First-principles data

When the (100) facet of HfNi₂Si₂ [I4/mmm, #139] (5.6-Å-thick slab) is calculated with PBE, the electronic density of states near the Fermi level (within about 0.2 eV) is 0.748 states/eV per atom.
We ran PET-OMat-S (machine-learned potential) on RuPt₄ [Immm, #71] and found that its K_0 is 249 GPa.